DFT results

Calculations on a surface Ru atom (bonded to 9 Ru, and to O of the adsorbate; 0.1 Å above the adsorbate-free surface's top heavy atom; one of 3 alike) beside reacted N2O (split into N2 (on Ru) and O (on Ru)) on bare Ru(0001) (coverage 0.99 per nm²) with RPBE ΔSCF on r²SCAN+rVV10 geometries (remark: other products may be lower) yield a Ru 3d5/2 binding energy (referenced to the Fermi level, calibrated to one measured line) of 279.96 eV and a Ru 3d5/2 CLS relative to the substrate component of -0.03 eV.

With RPBE ΔSCF on r²SCAN+rVV10 geometries, we obtain for a surface Ru atom (bonded to 6 Al and 4 Ru, and to O of the adsorbate; 0.1 Å above the adsorbate-free surface's top heavy atom) beside intact adsorbed MeOH on bare RuAl(110) (coverage 1.00 per nm²) (remark: its lab check passed, but had no case like this; its calibration, in a metal, may not carry over) a Ru 3d5/2 binding energy (referenced to the Fermi level, calibrated to one measured line) of 278.83 eV.